Sn diffusion along the coincidence interface of Cu(111) with bcc Ta(110) (surface cell ratio 14:10, misorientation 10.2°, Ta strain ε1 = 3.1%, ε2 = -2.7%) was studied in r²SCAN (remark: this method missed its lab check; an idealized interface; may depend on the cell's width), where its migration energy of the substitutional tin–copper vacancy complex along [-101] equals 1.36 eV and its migration energy of the substitutional tin–copper vacancy complex along [1-21] equals 1.36 eV.